DFT results

ωB97M-V/SMD//B3LYP-D4 predicts that the first transition state in the aqueous cleavage of the B-O bond of B(OH)2-OSi(OH)3 (a cluster model of borosilicate glass) by OH⁻ (6 further explicit waters, etchant at 1 mol/L, associative path; at this point: B-O forms) has a B(central)–O(leaving) Wiberg index of 0.87, an intrinsic atomic orbital partial charge on the central boron atom of 0.90 e, a q_IAO(leaving O) of -0.88 e and a forming-bond B–O Wiberg index of 0.31.